Simulation summary

compound; symmetry; case; functional; remark; result
adsorbate-free Mo(110); -; C atom (bonded to 3 C and Ru) of intact adsorbed Ru(EtCp)2, surface coverage 0.89 nm⁻²; PBEsol ΔSCF on r2SCAN+rVV10 geometries; "not checked against measurements; partly dissociated, with a bond stretched by over 18%"; core-level C 1s binding-energy shift (relative to C bonded to 3 C and Ru in gaseous Ru(EtCp)2, after adding the adsorbate-free surface's work function) -0.48 eV
second transition state in the aqueous cleavage of the Si-H bond of Si(OH)3-H by HF with H3O⁺; -; "3 further explicit waters, etchant at 1 mol/L, its parts already together, associative path; at this point: Si-H breaks and H transfer"; B3LYP-D4/C-PCM; -; "Si–H_LG distance (LG: leaving group) 1.668 Å; abs(ν_imag) 622 cm⁻¹"
hexagonal La₂O₃; P3̄m1; nearest-neighbor Si_La–V_O pair, charge +2, spin 1/2, on the O site with 6 La at a mean 2.73 Å, about Cs symmetry, nucleus: La with 6 O at 2.35 to 2.71 Å, with the most spin; PBEsol on HSE06 geometries; the isotropic part lacks core polarization; "isotropic part of the ¹³⁹La hyperfine tensor 269 MHz; anisotropic ¹³⁹La hyperfine coupling constant b (A∥ = a + 2b) 30.3 MHz"
5-coordinate surface site on α-AlF₃(011̄2); -; ligand transfer F* + SiHCl(CH3)2 → H* + SiFCl(CH3)2, which hands H to a top Al atom (originally bonded to 5 F), in-plane supercell area: 1.92 nm2; RPBE//r2SCAN+rVV10; "not checked against measurements; includes a rearrangement after desorption"; ΔE_des of the gaseous product -1.48 eV
C; Fd3̄m; nearest-neighbor Al_C–Cᵢ pair, charge 0, spin 1/2, about C1 symmetry, nucleus: C with 4 C at 1.52 to 1.56 Å, 2.26 Å from the atom with the most spin; r2SCAN on HSE06 geometries; in a test radical the isotropic part was over 25% off the all-electron value; "carbon-13 contact hyperfine coupling 42.8 MHz; axial component b of the carbon-13 hyperfine tensor (A∥ = a + 2b) 4.01 MHz"
4-atom In cluster on the clean buckled-dimer Ge(100)-p(2×2) surface; -; best structure from the search, no reaction with the substrate; PBEsol; "the same calculation in r2SCAN+rVV10 missed its lab check; may include a change of the surface itself"; energy to remove one atom from the cluster as an isolated adatom 0.40 eV
RuTi; Pm3̄m; iron diffusion by exchange with a vacancy, Ru-site substitutional–vacancy pair, vacancy also on the Ru site; PBEsol on r2SCAN geometries; -; μ(Fe) at the transition state 0 μB
monoclinic HfO₂; P2₁/c; nearest-neighbor W_Hf–V_Hf pair, charge -1, spin 1/2, about C1 symmetry, nucleus: W with 7 O at 1.75 to 2.30 Å, part of the defect, 3.67 Å from the atom with the most spin; DD-PBE0 on HSE06 geometries; "transition-metal guests' couplings missed their lab check; this charge is never the stable one; the isotropic part lacks core polarization"; axial hyperfine parameter b for ¹⁸³W (with A∥ = a + 2b) -0.08 MHz
the gas-phase ligand exchange GeH4 + Al(N(CH3)2)3 → GeH3N(CH3)2 + AlH(N(CH3)2)2; -; -; ωB97M-V//ωB97X-D3(BJ); -; "Eckart tunneling correction factor for the highest transition state at 100 °C 1; Eckart tunneling correction factor for the highest transition state at 200 °C 1; Eckart tunneling correction factor for the highest transition state at 300 °C 1; Eckart tunneling correction factor for the highest transition state at 400 °C 1"
InGaZnO₄ (amorphous, low density, 5.24 g/cm³); -; "O atom (of those within 4 Å) whose 1s level changes most at an O vacancy holding one H (charge -1; with two electrons trapped on metals)"; HSE06 ΔSCF on r2SCAN geometries; "not checked against measurements; a learned potential made the glass; without the cell's charged background, about 0.2 eV higher per unit of positive charge; some sites may ionize in a larger cell; some sites include a lasting rearrangement of the glass; most sites are probably less stable than at charge +1"; "O 1s core-level shift (CLS) from the mean O 1s binding energy of the defect-free film, averaged over the 4 sites with 2 In and 2 Zn nearest neighbours -0.46 eV; O 1s XPS binding-energy shift from the element's average in the defect-free film (mean over the 5 sites with a bonding environment of 1 In, 1 Ga and 1 Zn) -0.40 eV"
SiO₂(101) (α-cristobalite, 4.9 Cl/nm²); -; etch step (*O)3SiCl + HF(g) + HF(g) → (*O)2SiClF + *OH + HF(g) (HF breaking the Si-O back bond, with a second HF as the proton's relay), lateral cell size: 1.63 nm²; HSE06-D3(BJ)//r2SCAN+rVV10 with a CCSD(T) cluster correction; r2SCAN+rVV10 missed its lab check on barriers; "activation energy from the adsorbed state 1.19 eV; transition-state energy minus the sum of the isolated reactant energies 0.71 eV; energy barrier for the reverse reaction, starting from an intermediate 0.24 eV"
perovskite BaTiO3 with 2 Na for Ba and 1 O vacancy in 8 formula units; -; lowest arrangement found, stress-free, space group Pm, pseudocubic axes a ≤ b ≤ c; PBEsol; not checked against measurements; "lattice parameter a 3.903 Å; b-axis length 3.972 Å; cell parameter along the c axis 4.022 Å; volume per formula unit 62.35 Å3; avg. ∠M–X–M (X = anion linking MX₆ octahedra) 170.9 deg; largest departure of a unit-cell angle from 90° 0.2 deg"